DFT results

When PtS₂Cl₂ (C2/m) is calculated with rVV10 (remark: doubtful), the hole conductivity effective mass (directional harmonic mean) is 1.143 m₀.
We ran DFT (PBEsol) on KGeH3 (P21/m) and found that its hole conductivity effective mass (directional harmonic mean) is 1.433 m₀, its shear modulus (VRH average) is 8.33 GPa, its Young's modulus E in the Hill approximation is 20.71 GPa, its Hill-averaged Poisson ratio is 0.243, its longitudinal wave speed c_L in a polycrystal is 3.205 km/s and its v_t (polycrystal) is 1.868 km/s.
We ran DFT (r2SCAN) on Au2HgSiSTe2Se (Cm) and found that its hole conductivity effective mass (directional harmonic mean) is 0.343 m₀.
When LaH₂I (R3̄m) is calculated with r2SCAN+rVV10, the hole conductivity effective mass (directional harmonic mean) is 1.422 m₀.
When AlPS4 (C2/m) is calculated with r2SCAN+D3(BJ), the hole conductivity effective mass (directional harmonic mean) is 1.189 m₀.
We ran r2SCAN+D3(BJ) on AgGaP₂Se₅S (P1) and found that its hole conductivity effective mass (directional harmonic mean) is 0.705 m₀, its median optical excitation energy is 4.818 eV and its formation energy referenced to the C2 phases of AgGaP₂S₆ and AgGaP₂Se₆ is 1.994 meV/atom.
We ran DFT (r2SCAN) on WSSe (Pnma) and found that its hole conductivity effective mass (directional harmonic mean) is 0.755 m₀.
When SrSn₅Te₆ (C2/m) is calculated with DFT (r2SCAN), the hole conductivity effective mass (directional harmonic mean) is 0.103 m₀.
When NaLi₂Lu₃Rh₃Sb₃ (Imm2) is calculated with WC (remark: doubtful), the hole conductivity effective mass (directional harmonic mean) is 0.234 m₀.
When GaAlS₃ (R3c) is calculated with DFT-LDA, the hole conductivity effective mass (directional harmonic mean) is 0.587 m₀, the shear modulus (VRH average) is 47.62 GPa, the Young's modulus E in the Hill approximation is 123.9 GPa, the stiffness matrix element C11 is 180.1 GPa, the stiffness matrix element C12 is 80.00 GPa and the stiffness matrix element C13 is 58.54 GPa.
When Sc2Ag2SnS6 (C2/m) is calculated with r2SCAN+rVV10, the hole conductivity effective mass (directional harmonic mean) is 0.658 m₀.
When MgV2Cl6 (C2/m) is calculated with SCAN+rVV10 (remark: not the ground state; doubtful), the hole conductivity effective mass (directional harmonic mean) is 5.694 m₀.
We ran WC on B₂NP (Pmc2₁) and found that its hole conductivity effective mass (directional harmonic mean) is 0.280 m₀.
When Cu₂HfSe₂Te (C2/m) is calculated with optB88-vdW, the hole conductivity effective mass (directional harmonic mean) is 0.277 m₀.
When YHSe₂ (P2₁/m) is calculated with vdW-DF2, the hole conductivity effective mass (directional harmonic mean) is 0.715 m₀.
We ran mTASK on Ca₃SiS (Imma) and found that its hole conductivity effective mass (directional harmonic mean) is 0.910 m₀.